{"formula": "gas-phase dissociation Te(SMe)2 → Te(SMe) + SMe", "xc": "ωB97M-V//ωB97X-D3(BJ)", "remark": "not checked against measurements", "bond dissociation energy at 0 K [eV]": 2.09}